Simulation summary

Crystal, Case, Method, Remark, Result
"P42/nmc tetragonal Hf0.5Zr0.5O2, Ga on 6.25% of cation sites, compensating O vacancies on 1.56% of O sites", "coherent with the (001) plane of the polar phase at -1% biaxial strain, in its own most stable orientation, one SQS supercell (Hf15Zr15Ga2O63)", LDA, not checked against measurements, "min(a_pc, b_pc, c_pc) 4.936 Å; b_pc (a_pc ≤ b_pc ≤ c_pc) 5.025 Å; length of the longest pseudocubic cell edge 5.133 Å"
amorphous In-Ga-Zn oxide (In:Ga:Zn = 1:2:1), "O atom (bonded to 3 Ga; 3.78 Å from the defect) at an O vacancy holding one H (charge -1; as H on metal; the missing O was bonded to 2 In and 1 Ga; nearest metals Ga at 1.6 Å, In at 1.9 Å, In at 2.3 Å, In at 3.2 Å and Zn at 3.3 Å)", LAK on r2SCAN geometries, "such values missed their lab check; a learned potential made the glass; metals trap two of the electrons, and in HSE06 such forms are almost never as stable as charge +1", ¹⁷O QCC (C_Q) 5.47 MHz